Simulation summary

[harmonic transition-state theory on r2SCAN+rVV10//rev-vdW-DF2] cyclo[C(CHCH)CCCHCHCH]_ad + O_ad → cyclo[C(CHC)CCCHCHCH]_ad + OH_ad on the (321) surface of Mo (remark: the same calculation in rev-vdW-DF2 missed its lab check on barriers): log10 of the forward rate constant in s⁻¹ (200 °C, per site at unit coverages) = 1.9, log10 of the forward rate constant in s⁻¹ (300 °C, per site at unit coverages) = 3.8, log10 of the forward rate constant in s⁻¹ (400 °C, per site at unit coverages) = 5.2, log10 of the backward rate constant in s⁻¹ (300 °C, per site at unit coverages) = 6.1
[harmonic transition-state theory on r2SCAN+rVV10//rev-vdW-DF2] reaction RuO(PhEt)* → Ru(PhEt)* + O* on Ru(10-15), PhEt: ethylbenzene (remark: the same calculation in rev-vdW-DF2 missed its lab check on barriers; the barrier may be too low, as DFT didn't follow the whole path): log10 of the forward rate constant in s⁻¹ (200 °C) = 11.2, log10 of the forward rate constant in s⁻¹ (300 °C) = 11.5, log10 of the forward rate constant in s⁻¹ (400 °C) = 11.7, log10 of the backward rate constant in s⁻¹ (300 °C, per site at unit coverages) = 5.1